Calculated properties

compound & symmetry & system & theory & remark & EA [eV] & lab value \\
\hline
tetragonal LaAgOSe & P4/nmm & (100)-oriented surface, 10.2 Å film & DFT (PBEsol) & - & 2.88 & - \\
alpha-SnO & P4/nmm & sheet, 1 layer & r2SCAN meta-GGA & - & 2.37 & SnO (P4/nmm): electron affinity 3.8 eV (printed film about 4 nm thick, UPS) \\
monoclinic USbAsO₆ & Cm & nanosheet, 1 layer & HSE06+D3(BJ) & doubtful & 3.20 & - \\
orthorhombic NaCa₃Bi₂H & Immm & (100)-oriented surface, 4.6 Å film & HSE06 hybrid DFT & - & 1.89 & - \\
CdHg4Se3Te2 & Imm2 & (100) surface, 8.9 Å film & r2SCAN meta-GGA & - & 4.56 & - \\
monoclinic KLiZnTe₂ & C2/m & (100)-oriented surface, 12.0 Å film & r2SCAN meta-GGA & - & 2.37 & - \\
orthorhombic ordered Ga₀.₅Al₀.₅N & Pna2₁ & (010)-oriented surface, 6.3 Å film & TASK & - & 2.10 & - \\
trigonal Li₂TiN₂ & P3̄m1 & (112̄0)-oriented surface, 6.1 Å film & DFT-LDA & - & 2.39 & - \\
CaZnSbH & R3m & (11-20) surface, 8.6 Å film & mBEEF & - & 2.92 & - \\
rhombohedral NbS₂H & R3m & nanosheet, 3 layers & HSE06+D3 & doubtful & 4.06 & - \\
monoclinic K₂Li₂HfSe₄ & C2/m & (010)-oriented surface, 6.0 Å film & r2SCAN meta-GGA & - & 2.49 & - \\
Sn2S3Se & C2/m & sheet, 2 layers & PBEsol+D3 & - & 5.24 & - \\
Cd4ZnSSe4 & R3m & (11-20) surface, 6.3 Å film & HISS & - & 3.71 & - \\
wolframite indium orthoniobate & - & (010)-oriented surface, 11.6 Å film & HSE03 & - & 3.27 & - \\
tetragonal NaTlO₂ & I4₁/amd & (101)-oriented surface, 8.5 Å film & HSE06 hybrid DFT & - & 3.15 & - \\
BaPdO3 & C2/m & (100) surface, 9.7 Å film & r2SCAN meta-GGA & - & 2.17 & - \\
rhombohedral NaLi₄NBr₂ & R3̄m & (112̄0)-oriented surface, 3.8 Å film & r2SCAN meta-GGA & - & 1.76 & - \\
corundum-type diindium trioxide & R3̄c & (112̄0)-oriented surface, 11.0 Å film & HISS & - & 5.32 & In2O3 (Ia-3): electron affinity 4.5 eV \\
rhombohedral BaReF₆ & R3̄m & (112̄0)-oriented surface, 7.5 Å film & r2SCAN meta-GGA & - & 3.53 & - \\
monoclinic BaCuBiTe₃ & P2₁/m & (010)-oriented surface, 13.2 Å film & WC & - & 3.32 & - \\
monoclinic cobalt phosphosulphide & P2₁/c & (110)-oriented surface, 11.3 Å film & HISS & - & 4.75 & - \\
CoI3 & C2/m & sheet, 2 layers & HSE12 & - & 4.13 & - \\
tetragonal SrAg₂Te₂ & I4/mmm & (100)-oriented surface, 4.2 Å film & HISS & - & 3.12 & - \\
SrBiSe2F & P4/nmm & sheet, 2 layers & vdW-DF-C09 & - & 4.98 & - \\